Simulation summary

## Bi1 Cl4 Li1 [C2/m]
DFT-LDA results
mean atomic volume: 23.5 A^3/atom

## Mo4 Nb1 Ta2 [Fmm2]
DFT (PBE) results
formation enthalpy: -0.07 eV per atom